Simulation summary

compound; theory; remark; result
Σ19 (532)[-111] symmetric tilt grain boundary in fcc Cu; r²SCAN; -; r_max of interstitial sites (site centre to nearest nucleus) 1.97 Å
the Σ29 (520)[001] symmetric tilt grain boundary in diamond-cubic C; r²SCAN; -; r_max of interstitial sites (site centre to nearest nucleus) 1.69 Å
(10-14) twin in WC-type MoP; r²SCAN; a lower structure may exist; r_max of interstitial sites (site centre to nearest nucleus) 2.26 Å
the Σ11 (332)[1-10] symmetric tilt grain boundary in L12 Al3Sc; r²SCAN; "a lower structure may exist; may depend on the cell's size"; r_max of interstitial sites (site centre to nearest nucleus) 2.33 Å
the asymmetric 35° grain boundary (7 -9 2 13)/(-5 -1 6 17) in hcp Ru; r²SCAN; -; r_max of the interstitial voids (to the nearest nucleus) 2.13 Å
Σ51 (117)[1-10] symmetric tilt grain boundary in rock-salt MgO; r²SCAN; -; r_max of interstitial sites (site centre to nearest nucleus) 3.31 Å
(31-43) twin boundary in hcp Re; r²SCAN; -; r_max of interstitial sites (site centre to nearest nucleus) 2.03 Å
Σ85 (760)[001] symmetric tilt grain boundary in fcc Al; r²SCAN; may depend on the cell's size; r_max of interstitial sites (site centre to nearest nucleus) 2.25 Å